Simulation summary

According to HSE06, TiHfCd2O6 (space group No. 146) (under uniaxial strain of -3% in the [0001] direction) has a m_e* of 0.79 m_0.